When In4GaPSb4 in Cm is calculated with GGA-PBEsol (remark: without LO-TO splitting), the highest zone-center phonon is 296 cm⁻¹.
We ran rVV10 on I2 O2 Sr2 Zn1 in I4/mmm (remark: without LO-TO splitting) and found that its highest zone-center phonon is 431 cm⁻¹.
We ran MEAM (force field) on Co4 Pd3 in Immm (remark: doubtful: it relaxed to a cell whose proportions differ from the given one's by over 8%; without LO-TO splitting) and found that its highest zone-center phonon is 312 cm⁻¹.
We ran PET-MAD-S 1.6 (machine-learned potential) on In1 Sc1 Te2 in R-3m (remark: without LO-TO splitting) and found that its highest zone-center phonon is 226 cm⁻¹.
We ran MACE-MPA-0 (machine-learned potential) on Cs1 I3 Zn1 in C2/m (remark: without LO-TO splitting) and found that its highest zone-center phonon is 182 cm⁻¹.
When Co1 Ir1 O6 Sr1 in P312 is calculated with PET-OMat-S (machine-learned potential) (remark: without LO-TO splitting), the highest zone-center phonon is 652 cm⁻¹.
When Ba1 Cs1 H6 Ir1 in F-43m is calculated with vdW-DF (remark: without LO-TO splitting), the highest zone-center phonon is 1891 cm⁻¹.
We ran PET-OMat-S (machine-learned potential) on Ca1 Co1 Ge2 Pd1 in I-4m2 (remark: without LO-TO splitting) and found that its highest zone-center phonon is 246 cm⁻¹.